## SSe$_7$Sn$_3$Ta (P3m1, trigonal), (0001)-plane biaxial strain: -0.5%
SCAN results
calculated E$_g$: 0.00 eV

## RuCo2NiIrAl5 (Amm2)
LDA results
magnetic moment per atom: 0.00 μB per atom

## In3CuAl3Ge2 (P-62m)
r2SCAN+rVV10 results
remark: doubtful: it includes the strain energy of another functional's geometry
formation enthalpy: 0.08 eV/atom

## Ba$_6$GeO$_2$Si (P4/mmm, tetragonal)
r2SCAN results
compression modulus: 43 GPa